First-principles data

monoclinic ZrO₂, complex of a strontium substitutional on zirconium and a niobium substitutional on zirconium, charge -2, spin 1/2, about C1 symmetry, nucleus: Zr with 7 O at 1.99 to 2.31 Å, 3.92 Å from the atom with the most spin by hybrid DFT (HSE06) (remark: hardly checked against measurements for such a metal; the isotropic part is numerically unsure by about 3 MHz; the isotropic part lacks core polarization) → isotropic ⁹¹Zr HFCC 3.77 MHz